[DFT (r2SCAN)] Ba2ZnS3 (0 1 1) surface (Pnma): E_surf = 0.54 J m-2
[DFT (r2SCAN)] MgCuGe (0 0 1) surface (P4/nmm): E_surf = 0.86 J m-2
[DFT (PBEsol)] La4NiBi2 (I-42d), (103) surface, no spin: E_surf = 0.81 J m-2
[DFT (r2SCAN)] HfV(PO4)3 (R-3), (01-12) surface: E_surf = 0.74 J m-2